Computed values

monoclinic hafnium disilicide (HfSi<sub>2</sub>) in C2/c, monoclinic, Zn dopant on a Hf site (ZnHf), 1 in every 10 substituted
functional: PBEsol
density of states within about 0.4 eV of the Fermi energy: 0.253 states/eV per atom

rhombohedral MgZn<sub>5</sub>Sc<sub>3</sub>As<sub>6</sub> in R3, rhombohedral
functional: HSE06
remark: doubtful: it includes the strain energy of another functional's geometry
excess enthalpy over a mechanical mixture of P-3m1 Mg<sub>2</sub>ScAs<sub>2</sub> and P-3m1 Zn<sub>2</sub>ScAs<sub>2</sub>: -0.029 meV atom⁻¹